| Compound | Space group | System | Theory | Remark | Formation energy E_f [eV] |
|---|---|---|---|---|---|
| MgZr3Ti2 | P4/mmm, no. 123 | V_Mg[0], 24-atom supercell, elemental reference states | PBEsol | - | 1.8 |
| Cd3ZnSSe3 | Amm2, no. 38 | V_Cd[0] (next to 1 S and 3 Se), 32-atom supercell, elemental reference states | r2SCAN+D3(BJ)-ATM | - | 4.0 |
| ZnTa2N4 | Fd-3m, no. 227 | V_Ta[0], 28-atom supercell, elemental reference states | vdW-DF-cx | doubtful: it includes the strain energy of another functional's geometry | 11.1 |
| TlGeVCl6 | P312, no. 149 | H_i[0], 27-atom supercell, elemental reference states | HSE06 | doubtful: it includes the strain energy of another functional's geometry | 1.0 |